First-principles data

* ZrSnSSe3, two-dimensional structure, uniaxial strain εxx = +1.2%, x ∥ shortest lattice vector: HSE03 (remark: doubtful: the run may have ended in a false, metastable or unconverged electronic or spin state) calculated VBM–CBM gap 0.00 eV
* B2 FeCo: DFT-PBEsol density of electronic states g(E) within roughly 0.2 eV on either side of the Fermi level 0.729 states/eV per atom, average Fermi velocity 3.416 10⁵ m/s, degree of spin polarisation around EF -60.82 %, highest spin magnetic moment among all atomic sites 2.717 μ_B; vs experiment: ordered moment = 2.8 μB (for Fe, ordered alloy, approximate, neutron diffraction and magnetization)